DFT results

According to r2SCAN, substitutional Ta on the Si site at the C core of the basal 90° Shockley partial dislocation in CSi (P63mc) (4H polytype, Burgers vector 1/3⟨1-100⟩, line along ⟨11-20⟩, glide plane (0001), core structure: glide set, with the double-period reconstruction, one defect per 12.3 Å of line) (remark: an electronic state is unsure) has a shortest interatomic distance from Ta in the bulk crystal (charge state +1) of 2.02 angstrom and a q_Löwdin(Ta), bulk, defect charge +1 of 1.27 e.